1. fourth intermediate in the aqueous cleavage of the Zr-O bond of Zr(OH)2F-OZr(OH)3 (a cluster model of ZrO2) by H2O2 (keeping its O-O bond), 3 further explicit waters, etchant at 1 mol/L, a path on which the metal first binds the new group; at this point: with the bond whole and a new group other than water on the metal: ωB97M-V/SMD//B3LYP-D4 Zr-O WBO (bond to leaving group) 0.48, IAO partial charge of the central Zr 1.73 e, IAO-derived partial atomic charge on the O being displaced -0.82 e